First-principles data

DFT-r2SCAN run on Au in Al at 600 K finished: free energy of grain boundary segregation = -0.470 eV, most negative segregation energy = -0.527 eV, volume change per dissolved impurity atom = 0.616 Å³
r²SCAN+rVV10 with HSE06 band edges run on SrTiO3(110) contacted by RuO2(100) (remark: this method failed a lab check: a barrier's change between two metals on one substrate) finished: Schottky barrier height for electrons = 1.21 eV, Schottky barrier height for holes = 2.12 eV
r²SCAN+rVV10 with HSE06 band edges run on CsN3(100) contacted by Ir2Si(001) (remark: this method failed a lab check: a barrier's change between two metals on one substrate) finished: Schottky barrier height for electrons = 2.26 eV, Schottky barrier height for holes = 3.14 eV
r²SCAN+rVV10 run on P4/nmm Ba2OTe(001) on P21/c TaON(100) finished: W_sep = 0.752 J m⁻², minimum interfacial distance = 2.70 Å, interface dipole barrier = -1.32 eV